GGA-PBEsol gives CrMoVW [P4mm, #99] a calculated electronic band gap of 0.00 eV.
LDA (VWN) predicts that BeSiSb2 [I-42d, #122] has a calculated electronic band gap of 0.40 eV.
HSE predicts that AgCuBa2Ge6 [Amm2, #38] has a calculated electronic band gap of 0.00 eV.
B1WC predicts that AgTlTe [Pnma] has a calculated electronic band gap of 1.29 eV.
GGA-PBEsol predicts that iridarsenite (iridium diarsenide) has a calculated electronic band gap of 0.87 eV. In the lab, IrAs2 (P21/c) shows an optical gap of 1.0 eV (300 K, direct, approximate).
HSE predicts that Zn2AsN3 [Cmc21, #36] has a calculated electronic band gap of 3.00 eV.
HSE gives Ra2AsI [R-3m] (-3% uniaxial strain along [11-20]) a calculated electronic band gap of 1.83 eV.
HSE predicts that SrLiN [P42/mmc, #131] has a calculated electronic band gap of 1.17 eV.
HSE predicts that Ta5Cr [C2/m] has a calculated electronic band gap of 0.00 eV.
GGA-PBEsol gives InSb [I4/m] (on the lattice of InBi) a calculated electronic band gap of 0.00 eV. In experiments on unstrained InSb (sphalerite, F-43m), the band gap is 0.17 eV (300 K, direct).
GW (G0W0@r2SCAN) gives Cu2ScLaO4 [P-3m1, #164] a calculated electronic band gap of 3.51 eV.
r²SCAN gives NiMgP [P63/mmc, #194] a calculated electronic band gap of 0.00 eV.
DD-r2SCANH predicts that HgPb4S2Se3 [R3m, #160] has a calculated electronic band gap of 1.51 eV.
HSE03 predicts that In5N2PAs2 [R3m, #160] has a calculated electronic band gap of 0.00 eV.
DD-r2SCANH predicts that IrNaRb2Cl6 [Fm-3m, #225] has a calculated electronic band gap of 4.96 eV.
GGA-PBEsol gives Sc2LaNS2 [P-3m1, #164] a calculated electronic band gap of 0.00 eV.
GGA-PBEsol predicts that InCdMg [F-43m, #216] has a calculated electronic band gap of 0.00 eV.
optB88-vdW gives Ni2B (dinickel boride) [I4/mcm, #140] ((001) plane strained biaxially by +2%) a calculated electronic band gap of 0.00 eV. As measured, unstrained Ni2B (I4/mcm) has a band gap of 0 eV (metallic, no gap).
PBEsol+DMFT predicts that Ag3NbMg2 [P4/mmm, #123] has a calculated electronic band gap of 0.00 eV.
GGA-PBEsol predicts that Sn7C [Pmm2, #25] has a calculated electronic band gap of 0.00 eV.
HSE predicts that Ga2CrO4 [P-3m1, #164] has a calculated electronic band gap of 0.00 eV.
GW (G0W0@HSE06) gives Au2RbCs5Br4 [C2, #5] a calculated electronic band gap of 5.53 eV.
HSE predicts that MoVC [Cmmm] has a calculated electronic band gap of 0.00 eV. Measurements on MoVC (hexagonal) find a band gap of 0 eV (a metal, no gap).
r2SCAN50 predicts that GaCsSe2 [C2/c, #15] (at 1.5 GPa) has a calculated electronic band gap of 5.99 eV.